Simulation summary

We ran r2SCAN meta-GGA on diffusion of the pair of substitutional O and a vacancy on N sites along the (10-13) twin boundary in WC-type TaN (remark: not checked against measurements) and found that its segregation energy relative to the same defect in bulk TaN (negative = favourable) is -4.23 eV.